Calculated properties

[r2SCAN meta-GGA] Cu4Ni3Co(11-20) slab (R3m), 6.2 Å film: workfunction = 4.44 eV
[r2SCAN meta-GGA] Ti3Mo3Ge2Si (P-62m), (10-10) surface, 18.1 Å film: workfunction = 4.22 eV
[r2SCAN meta-GGA] PdCoSb2(10-10) slab (P-3m1), 10.3 Å film: workfunction = 4.70 eV
[r2SCAN meta-GGA] AlRh3(100) slab (I4/mmm), 3.8 Å film: workfunction = 4.89 eV
[HSE03] AlMgCa(10-10) slab (P-62m), 20.3 Å film: workfunction = 3.09 eV
[r2SCAN meta-GGA] AgSn5Sb4 (I4/mmm), (100) surface, 9.0 Å film: workfunction = 4.45 eV
[r2SCAN meta-GGA] Au2Zr(100) slab (I4/mmm), 8.9 Å film: workfunction = 4.16 eV
[DFT-LDA] Ag2GeS3 (Imm2), (010) surface, 11.6 Å film (remark: doubtful): workfunction = 5.37 eV
[DFT (PBEsol)] Al2NiNb(100) slab (I-4m2), 7.5 Å film: workfunction = 4.06 eV
[DFT (PBEsol)] AgAu2(100) slab (Pnma), 5.8 Å film (remark: doubtful: the k-mesh, or the interpolation on it, may be too coarse): workfunction = 4.80 eV
[HISS+SOC] BaCaZn, (100) film, about 14 Å thick (on the ordered crystal's own axes), with Sr for the outermost Ca: workfunction = 2.70 eV
[r2SCAN meta-GGA] CuSrGe(110) slab (I4_1md), 12.1 Å film: workfunction = 3.38 eV
[r2SCAN meta-GGA] ZrSc2Mg2, (001)-oriented film, about 11 Å thick (on the ordered crystal's own axes), with Hg for the outermost Mg: workfunction = 3.94 eV
[r²SCAN+D3(BJ)] CuPd2Pt(001) slab (Cmcm), 7.6 Å film: workfunction = 5.25 eV
[DFT (PBEsol)] Ni2AuSn4 (R-3m), (11-20) surface, 6.3 Å film: workfunction = 4.42 eV
[DFT (PBEsol)] Fe2Co (Fmmm), (001) surface, 17.8 Å film: workfunction = 4.92 eV